First-principles data

According to PET-OMat-S (machine-learned potential), AuMg2Ni in Fm-3m, #225 has a volume of 16 Å³/atom.